RPBE//rev-vdW-DF2 run on Cl-transfer step from adsorbed AlCl2 to the Rh(100) surface, AlCl2* → AlCl* + Cl* finished: activation barrier from the adsorbed reactant = 0.11 eV
r2SCAN+rVV10//rev-vdW-DF2 run on *COOH → *CO2 + *H on NiAl(100) (Al-terminated) (remark: the same calculation in rev-vdW-DF2 missed its lab check) finished: activation barrier from the adsorbed reactant = 0.80 eV
rev-vdW-DF2 run on reaction Sc(N(CH3)2)3* → Sc(CH3NCH2)(N(CH3)2)2* + H* on Al/Sc-terminated Al3Sc(111) precovered with 10.3 Sc per nm², 2.03 nm² of surface per periodic cell (remark: this method missed its lab check on clean surfaces' barriers; the program warned about an electronic state) finished: activation barrier from the adsorbed reactant = 0.43 eV, energy of the transition state relative to the gas-phase reactant = -4.12 eV, energy of the transition state less that on the clean surface, both relative to the gas = -2.11 eV
rev-vdW-DF2 run on surface step Al(CH3)Cl* → AlCl* + CH3* on aluminum/copper-terminated η2-CuAl(001), cell axes b < c < a (remark: this method missed its lab check) finished: activation barrier from the adsorbed reactant = 0.69 eV
rev-vdW-DF2 run on the reaction N2O* → N2* + O* on Ru(0001) precovered with 2.9 tmm per nm², 1.02 nm² cell, tmm: trimethylenemethane (remark: this method missed its lab check on clean surfaces' barriers; the saddle has no imaginary mode on a rigid slab; the saddle is mainly another motion than the bond's breaking) finished: activation barrier from the adsorbed reactant = 0.27 eV, reverse activation barrier from the separately adsorbed products = 2.79 eV, energy of the transition state relative to the gas-phase reactant = -0.81 eV, energy of the transition state less that on the clean surface, both relative to the gas = 0.40 eV
optB88-vdW//rev-vdW-DF2 run on Ir(cyclo[C(CHCH3)CHCHCHCH])(cod)* → Ir(cod)* + cyclo[C(CHCH3)CHCHCHCH]* on Ir(211), cod: 1,5-cyclooctadiene (remark: the same calculation in rev-vdW-DF2 missed its lab check; an adsorbate's ring lies on the surface, and has nearly left its metal) finished: activation barrier from the adsorbed reactant = 0.57 eV
RPBE//rev-vdW-DF2 run on reaction iPr-amd* → CH3CH(CH3)NCCH3* + CH3CH(CH3)N* on Ni/Si-terminated NiSi(010) (axes b < a < c), iPr-amd: N,N'-diisopropylacetamidinate (remark: may include a sideways shift of the top layer, which this method favours) finished: activation barrier from the adsorbed reactant = 0.94 eV
rev-vdW-DF2 run on reaction CN* → C* + N* on Al/Co-terminated CoAl(110) precovered with 4.4 N per nm², 0.91 nm² of surface per periodic cell (remark: this method missed its lab check on clean surfaces' barriers; the surface itself rearranges) finished: activation barrier from the adsorbed reactant = 2.16 eV, energy of the transition state less that on the clean surface, both relative to the gas = 0.45 eV
r2SCAN+rVV10//rev-vdW-DF2 run on the reaction Al(CH3)2Cl* → Al(CH3)2* + Cl* on Al-terminated θ-CuAl2(001) precovered with 2.2 hfac per nm², 1.83 nm² cell, hfac: hexafluoroacetylacetonate (remark: the same calculation in rev-vdW-DF2 missed its lab check on clean surfaces' barriers; the layer rearranges into a lower form than its reference; the layer has a lower arrangement that the search missed; the surface itself rearranges; counts from the reactant's rearranged layer; the top may be too high, as its layer is in a higher form than the reactant's; the search may have missed a lower arrangement of the layer) finished: activation barrier from the adsorbed reactant = 0.51 eV
optB88-vdW//rev-vdW-DF2 run on the reaction CH2CHNH2* → CHCHNH2* + H* on Al-terminated Ni2Al3(10-11) (remark: the same calculation in rev-vdW-DF2 missed its lab check; a much lower path may exist) finished: activation barrier from the adsorbed reactant = 1.58 eV, energy of the transition state relative to the gas-phase reactant = -0.78 eV
RPBE//rev-vdW-DF2 run on reaction CoCp2* → Co(cyclo[CCHCHCHCH])(Cp)* + H* on Co/Si-terminated CoSi(100) precovered with 6.4 Cl per nm², 1.56 nm² of surface per periodic cell (remark: includes a transfer of charge that depends on the cell, and is probably overstated) finished: activation barrier from the adsorbed reactant = 1.70 eV
rev-vdW-DF2 run on reaction Ni(CH2CHCH2)(Cp)* → Ni(cyclo[CCHCHCHCH])(CH2CHCH2)* + H* on Si-terminated NiSi2(111) precovered with 5.2 H per nm², 1.15 nm² of surface per periodic cell (remark: this method missed its lab check on clean surfaces' barriers; DFT didn't follow the whole path) finished: activation barrier from the adsorbed reactant = 0.90 eV, energy of the transition state relative to the gas-phase reactant = -0.65 eV, energy of the transition state less that on the clean surface, both relative to the gas = 0.08 eV
rev-vdW-DF2 run on decomposition of adsorbed CoH(PF3) to adsorbed CoH and adsorbed PF3 on Co/Si-terminated CoSi2(110) (remark: this method missed its lab check) finished: activation barrier from the adsorbed reactant = 0.40 eV
optB88-vdW//rev-vdW-DF2 run on surface reaction cyclo[C(O)CCHCH2CHCCH2CH2](a) → CCHCH2CHCCH2CH2CO(a) on the Pt(111) facet (remark: the same calculation in rev-vdW-DF2 missed its lab check) finished: activation barrier from the adsorbed reactant = 1.04 eV
RPBE//rev-vdW-DF2 run on reaction Zr(CH3)Cl3* → ZrCl3* + CH3* on Al-terminated D0₂₃-ZrAl3(110) (remark: the saddle has no imaginary mode on a rigid slab) finished: activation barrier from the adsorbed reactant = 0.51 eV
RPBE//rev-vdW-DF2 run on elementary step MoF6* → MoF5* + F* on Mo3Si(110) (Si termination) with N(CH3)2 pre-adsorbed at 3.0 per nm², 1.35 nm² of surface per periodic cell (remark: the layer rearranges into a higher form than its reference, and a lower one may exist) finished: activation barrier from the adsorbed reactant = 0.83 eV, energy of the transition state less that on the clean surface, both relative to the gas = 0.38 eV
optB88-vdW//rev-vdW-DF2 run on the reaction HfH(NH2)F* → HfH(NH2)* + F* on Hf/N-terminated HfN(100) (remark: the same calculation in rev-vdW-DF2 missed its lab check) finished: activation barrier from the adsorbed reactant = 1.02 eV
optB88-vdW//rev-vdW-DF2 run on *CH2CHCCH → *CH2CHCC + *H on the Si/Ti-terminated Ti5Si3(0001) facet (remark: the same calculation in rev-vdW-DF2 missed its lab check; the program warned about an electronic state) finished: activation barrier from the adsorbed reactant = 1.46 eV, energy of the transition state relative to the gas-phase reactant = -3.08 eV
RPBE//rev-vdW-DF2 run on MoO2F2* → MoO2F* + F* on Mo(110) already carrying 10.7 × 10¹⁴ CO/cm², 1.12 nm² of surface per periodic cell (remark: the barrier may be too high, as the path starts above the reactants' lowest state; the layer rearranges into a higher form than its reference, and a lower one may exist; the reactant is unbound in this method, so this means little) finished: activation barrier from the adsorbed reactant = 1.39 eV
r2SCAN+rVV10//rev-vdW-DF2 run on reaction Si3H8* → SiH3SiH2SiH2* + H* on Si-terminated PtSi(011) (axes b < a < c) precovered with 3.8 CH3 per nm², 1.58 nm² of surface per periodic cell (remark: the same calculation in rev-vdW-DF2 missed its lab check on clean surfaces' barriers) finished: activation barrier from the adsorbed reactant = 0.30 eV, reverse activation barrier from the separately adsorbed products = 1.92 eV, energy of the transition state less that on the clean surface, both relative to the gas = 0.08 eV
r2SCAN+rVV10//rev-vdW-DF2 run on Si2H6(a) → SiH3SiH2(a) + H(a) on Si-terminated TaSi2(10-12) predosed to a coverage of 7.9 Br atoms/nm², 1.53 nm² of surface per periodic cell (remark: the same calculation in rev-vdW-DF2 missed its lab check on clean surfaces' barriers; the surface itself rearranges; it may split as it lands; the layer has a lower arrangement that the search missed; the saddle has no imaginary mode on a rigid slab; the layer rearranges into a higher form than its reference, and a lower one may exist; may include a further rebuilding of the surface; DFT didn't follow the whole path) finished: activation barrier from the adsorbed reactant = 1.01 eV
r2SCAN+rVV10//rev-vdW-DF2 run on dissociation of adsorbed SiH2I2 into adsorbed SiH2I and adsorbed I on the Si-terminated (011) surface of IrSi (b < a < c setting) precovered with 19.1 Ir per nm², 1.57 nm² of surface per periodic cell (remark: the same calculation in rev-vdW-DF2 missed its lab check on clean surfaces' barriers; it may split as it lands; the surface itself rearranges; the saddle is mainly another motion than the bond's breaking) finished: activation barrier from the adsorbed reactant = 0.42 eV
RPBE//rev-vdW-DF2 run on the reaction SiClI3* → SiI3* + Cl* on Si-terminated Mo5Si3(110) finished: activation barrier from the adsorbed reactant = 0.69 eV, energy of the transition state relative to the gas-phase reactant = 0.05 eV
rev-vdW-DF2 run on HfSi(210) surface reaction SiCl2I2* → SiClI2* + Cl* (Si-terminated slab, cell edges b < c < a) (remark: this method missed its lab check; a pose with a barely broken bond is lower; it probably has a faster way to split) finished: activation barrier from the adsorbed reactant = 0.15 eV